Compound; Space group; Case; Functional; Shortest Br-Zr interatomic distance [Å]; Shortest Br-N interatomic distance [Å]; Br–vacancy distance (vacancy on the nearest ideal N site) [Å]
ZrN; Fm-3m, #225; Br bound to the N vacancy, Br next to 6 Zr and 12 N; DFT (r2SCAN); 2.57; 3.25; 0.00